When Cu₂BeBr₂Cl₂ (space group No. 42) is calculated with hybrid DFT (HSE06) (remark: doubtful: it includes the strain energy of another functional's geometry), the energy of mixing from BeCu2Cl4 and BeCu2Br4 in the I-42m structure is 2.201 meV/atom.